1. Rb4CaP (P-3m1, no. 164): DFT (r2SCAN) heat of formation -0.41 eV/atom
2. TiCu3Si (P4/nmm, no. 129): DFT (r2SCAN) modulus of rigidity (G) 68 GPa, Young's modulus E 178 GPa